- gas-phase reaction e + InHI2 → InI2 + H⁺ + 2e: CCSD(T)//ωB97X-D3(BJ) (remark: not checked against measurements) thermochemical threshold Eth(0 K) 16.30 eV
- Ir(CO)⁺ formation from gas-phase IrF(CO) (e⁻ + IrF(CO) → Ir(CO)⁺ + F + 2e⁻): B2GP-PLYP-D3(BJ)//ωB97X-D3(BJ) (remark: not checked against measurements) thermochemical threshold Eth(0 K) 12.78 eV
- the gas-phase dissociative ionization e⁻ + BuPO3H2 → CH3CHCH2CH2P(O)(OH)2 + H⁺ + 2 e⁻, parent molecule: butylphosphonic acid: CCSD(T)//ωB97X-D3(BJ) (remark: not checked against measurements) thermochemical threshold Eth(0 K) 17.80 eV
- ionizing electron–W(CO)4(NH3) collision producing W(CO)3(NH3) + CO⁺ + 2e in the gas phase: PBE0-D3(BJ)//ωB97X-D3(BJ) (remark: not checked against measurements) thermochemical threshold Eth(0 K) 15.94 eV
- gas-phase dissociative ionization e⁻ + SiMe3(OiPr) → SiMe2(OiPr) + CH3⁺ + 2 e⁻: r2SCAN-D4//ωB97X-D3(BJ) (remark: not checked against measurements) thermochemical threshold Eth(0 K) 13.80 eV
- gas-phase ion-pair formation e⁻ + GeMe3(SiCl3) → GeMe3⁺ + SiCl3⁻ + e⁻: ωB97M-V//ωB97X-D3(BJ) (remark: not checked against measurements) thermochemical threshold Eth(0 K) 6.58 eV
- gas-phase ion-pair formation e⁻ + SnMe2(SiH3) → SnMe2⁺ + SiH3⁻ + e⁻: ωB97M-V//ωB97X-D3(BJ) (remark: not checked against measurements) thermochemical threshold Eth(0 K) 7.86 eV
- dissociation of an isolated WCl4Br molecule into WCl3Br and Cl⁻ upon capture of a free electron: B2GP-PLYP-D3(BJ)//ωB97X-D3(BJ) (remark: not checked against measurements) thermochemical threshold Eth(0 K) -0.64 eV
- gas-phase dissociative electron attachment e⁻ + Hf(OEt)4 → Hf(OEt)3 + OEt⁻: r2SCAN-D4//ωB97X-D3(BJ) (remark: not checked against measurements) thermochemical threshold Eth(0 K) 3.33 eV
- gas-phase dissociative electron attachment e⁻ + MgH(NEtMe) → Mg(NEtMe)⁻ + H: ωB97M-V//ωB97X-D3(BJ) (remark: not checked against measurements) thermochemical threshold Eth(0 K) 1.94 eV
- gas-phase dissociative electron attachment e⁻ + ZrCpMe → ZrMe + Cp⁻: CCSD(T)//ωB97X-D3(BJ) (remark: not checked against measurements; a ground state's spin is unsure; spin-contaminated) thermochemical threshold Eth(0 K) 2.80 eV
- formation of the FeF⁺/O⁻ ion pair in electron collisions with free FeOF molecules: CCSD(T)//ωB97X-D3(BJ) (remark: not checked against measurements; some of this molecule's thresholds have a large triples correction; a ground state's spin is unsure) thermochemical threshold Eth(0 K) 11.47 eV
- gas-phase dissociative ionization e⁻ + SiH3(dmae) → SiH3 + dmae⁺ (rearranged) + 2 e⁻, dmae: 2-dimethylaminoethoxo: ωB97M-V//ωB97X-D3(BJ) (remark: not checked against measurements) thermochemical threshold Eth(0 K) 9.59 eV
- gas-phase DEA channel NbF5(OH2) + e⁻ → NbF4(OH2)⁻ (as loosely bound fragments) + F: r2SCAN-D4//ωB97X-D3(BJ) (remark: not checked against measurements) thermochemical threshold Eth(0 K) 4.54 eV
- gas-phase dissociative electron attachment e⁻ + c-C4H3F5 → C4H2F5⁻ (SMILES FC1[CH]C(F)(F)C1(F)F) + H, parent molecule: 1,1,2,2,3-pentafluorocyclobutane: PBE0-D3(BJ)//ωB97X-D3(BJ) (remark: not checked against measurements) thermochemical threshold Eth(0 K) 1.69 eV
- RuCl⁻ formation from gaseous RuCl(CO) by electron-induced dipolar dissociation with loss of CO⁺: r2SCAN-D4//ωB97X-D3(BJ) (remark: not checked against measurements; a ground state's spin is unsure) thermochemical threshold Eth(0 K) 14.60 eV
- gas-phase ion-pair formation e⁻ + Ti(C5Me5) → Ti⁺ + C5Me5⁻ + e⁻: r2SCAN-D4//ωB97X-D3(BJ) (remark: not checked against measurements; a ground state's spin is unsure) thermochemical threshold Eth(0 K) 8.78 eV
- dissociation of an isolated NbOF3 molecule into NbOF2 and F⁻ upon capture of a free electron: CCSD(T)//ωB97X-D3(BJ) (remark: not checked against measurements; some of this molecule's thresholds have a large triples correction) thermochemical threshold Eth(0 K) 2.87 eV
- gas-phase dissociative ionization e⁻ + Al(C5Me5)Me2 → Al(C5Me5)Me + CH3⁺ + 2 e⁻: PBE0-D3(BJ)//ωB97X-D3(BJ) (remark: not checked against measurements) thermochemical threshold Eth(0 K) 13.13 eV
- the gas-phase dissociative electron attachment e⁻ + In(OMe) → In⁻ + OCH3: PBE0-D3(BJ)//ωB97X-D3(BJ) (remark: not checked against measurements; an atom's spin-orbit lowering may be too small) thermochemical threshold Eth(0 K) 2.86 eV
- dissociative attachment of a free electron to ZrHCl (gas phase, products ZrCl⁻ and H): PBE0-D3(BJ)//ωB97X-D3(BJ) (remark: not checked against measurements) thermochemical threshold Eth(0 K) 2.01 eV
- the gas-phase dissociative electron attachment e⁻ + Sn(GeH3)Cl3 → SnCl3 + GeH3⁻: B2GP-PLYP-D3(BJ)//ωB97X-D3(BJ) (remark: not checked against measurements) thermochemical threshold Eth(0 K) 1.21 eV
- RhO⁺ formation from gas-phase Rh(O)H (e⁻ + Rh(O)H → RhO⁺ + H + 2e⁻): r2SCAN-D4//ωB97X-D3(BJ) (remark: not checked against measurements) thermochemical threshold Eth(0 K) 11.54 eV
- BBr2⁺ formation from gas-phase BClBr2 (e⁻ + BClBr2 → BBr2⁺ + Cl + 2e⁻): B2GP-PLYP-D3(BJ)//ωB97X-D3(BJ) (remark: not checked against measurements) thermochemical threshold Eth(0 K) 12.03 eV
- gas-phase dissociative ionization e⁻ + Ru(allyl)Cl(CO)2 → Ru(allyl)(CO)2⁺ + Cl + 2 e⁻: PBE0-D3(BJ)//ωB97X-D3(BJ) (remark: not checked against measurements) thermochemical threshold Eth(0 K) 10.34 eV
- gas-phase DEA pathway of Ir(CO)2(NO) with Ir(CO)2⁻ as the ionic fragment and NO as the neutral fragment: CCSD(T)//ωB97X-D3(BJ) (remark: not checked against measurements; some of this molecule's thresholds have a large triples correction) thermochemical threshold Eth(0 K) -0.05 eV
- gas-phase dissociative electron attachment e⁻ + nPrSH → nPr⁻ + SH, parent molecule: 1-propanethiol: PBE0-D3(BJ)//ωB97X-D3(BJ) (remark: not checked against measurements) thermochemical threshold Eth(0 K) 3.26 eV
- the gas-phase dissociative electron attachment e⁻ + HfCl3(NEtMe) → HfCl2(NEtMe)⁻ + Cl: PBE0-D3(BJ)//ωB97X-D3(BJ) (remark: not checked against measurements) thermochemical threshold Eth(0 K) 4.57 eV
- gas-phase dissociative electron attachment e⁻ + ZnMe(SH) → Zn(SH)⁻ + CH3: r2SCAN-D4//ωB97X-D3(BJ) (remark: not checked against measurements) thermochemical threshold Eth(0 K) 1.28 eV
- the gas-phase dissociative ionization e⁻ + C2F5I → CF3CFI⁺ + F + 2 e⁻, parent molecule: pentafluoroiodoethane: PBE0-D3(BJ)//ωB97X-D3(BJ) thermochemical threshold Eth(0 K) 13.34 eV
- gas-phase dissociative ionization e⁻ + styrene → C8H7⁺ (SMILES [CH]=Cc1ccccc1) (rearranged) + H + 2 e⁻: PBE0-D3(BJ)//ωB97X-D3(BJ) thermochemical threshold Eth(0 K) 10.94 eV
- the gas-phase ion-pair formation e⁻ + ZrHF → ZrF⁺ + H⁻ + e⁻: CCSD(T)//ωB97X-D3(BJ) (remark: not checked against measurements) thermochemical threshold Eth(0 K) 8.97 eV